Calculated properties

Task: estimate the DFT-PBEsol result for the molybdenum technetium germanide Mo$_{2}$TcGe in P4$_{2}$/mmc.
Answer: shear modulus 112 GPa and Young's modulus 295 GPa

Q: What does r2SCAN+rVV10 give for intermetallic ZrFeRuSn in F-43m?
A: The shear modulus is 103 GPa and the Young's modulus is 257 GPa.

Task: estimate the DFT-r2SCAN result for Ga$_{3}$GeO$_{6}$ in Cm.
Answer: shear modulus 60 GPa and Young's modulus 159 GPa

Q: What does DFT-r2SCAN give for intermetallic Pd$_{2}$Ga$_{2}$Al in P-3m1?
A: The shear modulus is 52 GPa and the Young's modulus is 138 GPa.

Q: What does DFT-r2SCAN give for intermetallic Zr$_{5}$Pt$_{3}$ in P6$_{3}$/mcm?
A: The shear modulus is 43 GPa and the Young's modulus is 118 GPa.

Q: What does DFT-r2SCAN give for MgSi(BO$_{3}$)$_{2}$ in R-3?
A: The shear modulus is 119 GPa and the Young's modulus is 293 GPa.

Task: estimate the r2SCAN+rVV10 result for Bi2BeB2O7 in P-421m.
Answer: shear modulus 91 GPa and Young's modulus 232 GPa

Task: estimate the DFT-PBEsol result for HfNbN in P4/mmm.
Answer: shear modulus 86 GPa and Young's modulus 229 GPa

Q: What does DFT-r2SCAN give for ordered Zr$_{0.25}$Ti$_{0.75}$ in P6/mmm?
A: The shear modulus is 51 GPa and the Young's modulus is 131 GPa.

Q: What does r2SCAN+rVV10 give for Cu$_{2}$In$_{2}$Te$_{3}$I$_{2}$ in C2?
A: The shear modulus is 15 GPa and the Young's modulus is 38 GPa.

Task: estimate the DFT-r2SCAN result for iridium diphosphide in Fdd2.
Answer: shear modulus 140 GPa and Young's modulus 343 GPa

Q: What does r2SCAN+rVV10 give for intermetallic K$_{2}$AuGa in R3m?
A: The shear modulus is 3 GPa and the Young's modulus is 8 GPa.

Q: What does r2SCAN+rVV10 give for LiMg$_{6}$Ga$_{2}$AlTe$_{9}$ in P2/c?
A: The shear modulus is 15 GPa and the Young's modulus is 40 GPa.

Q: What does DFT-r2SCAN give for Ni$_{2}$(AsO$_{4}$)Cl in I4$_{1}$/amd?
A: The shear modulus is 55 GPa and the Young's modulus is 144 GPa.

Q: What does DFT-r2SCAN give for Si3BAs5 in C2/m?
A: The shear modulus is 26 GPa and the Young's modulus is 63 GPa.

Q: What does r2SCAN+rVV10 give for LiSi$_{2}$As$_{3}$ in Cmc2$_{1}$?
A: The shear modulus is 32 GPa and the Young's modulus is 80 GPa.

Task: estimate the r2SCAN+rVV10 result for PbPoO$_{3}$ in Cc.
Answer: shear modulus 14 GPa and Young's modulus 38 GPa

Task: estimate the DFT-r2SCAN result for Cu$_{2}$SCl in P-3m1.
Answer: shear modulus 12 GPa and Young's modulus 32 GPa

Q: What does DFT-r2SCAN give for CrFe3Si4 in R3?
A: The shear modulus is 134 GPa and the Young's modulus is 326 GPa.

Q: What does r2SCAN+rVV10 give for the strontium calcium yttrium oxide Sr$_{6}$Ca$_{2}$YO$_{9}$ in R-3?
A: The shear modulus is 68 GPa and the Young's modulus is 169 GPa.

Q: What does r2SCAN+rVV10 give for the sodium aluminum sulfide NaAlS$_{2}$ in Pbca?
A: The shear modulus is 20 GPa and the Young's modulus is 51 GPa.

Q: What does DFT-r2SCAN give for the barium lanthanum silicide Ba$_{3}$LaSi$_{4}$ in Pmm2?
A: The shear modulus is 21 GPa and the Young's modulus is 53 GPa.

Q: What does r2SCAN+rVV10 give for bismuth orthoarsenate in C2/c?
A: The shear modulus is 86 GPa and the Young's modulus is 216 GPa.

Q: What does r2SCAN+rVV10 give for GaAlH4SeSBrCl5 in P1?
A: The shear modulus is 6 GPa and the Young's modulus is 15 GPa.

Task: estimate the DFT-r2SCAN result for KBaSr2Bi4O12 in P1.
Answer: shear modulus 57 GPa and Young's modulus 148 GPa

Q: What does r2SCAN+U give for the mercury cobalt oxide HgCo$_{2}$O$_{4}$ in Fd-3m?
A: The shear modulus is 53 GPa and the Young's modulus is 147 GPa.

Q: What does r2SCAN+rVV10 give for Cu$_{2}$Mg$_{2}$Hg$_{3}$CdGa$_{2}$Te$_{10}$ in C2?
A: The shear modulus is 17 GPa and the Young's modulus is 46 GPa.

Q: What does DFT-r2SCAN give for intermetallic Cu$_{5}$Sn in F-43m?
A: The shear modulus is 35 GPa and the Young's modulus is 95 GPa.

Q: What does DFT-r2SCAN give for the copper gold indium antimonide CuAuInSb in P3m1?
A: The shear modulus is 30.8 GPa and the Young's modulus is 83 GPa.

Task: estimate the DFT-r2SCAN result for AuInO2 in R-3m.
Answer: shear modulus 36 GPa and Young's modulus 99 GPa

Q: What does DFT-PBEsol give for the titanium silver carbide Ti$_{4}$Ag$_{9}$C$_{3}$ in R-3m?
A: The shear modulus is 58 GPa and the Young's modulus is 152 GPa.

Q: What does DFT-r2SCAN give for the cobalt aluminum oxide Co$_{3}$AlO$_{6}$ in Pc?
A: The shear modulus is 167 GPa and the Young's modulus is 417 GPa.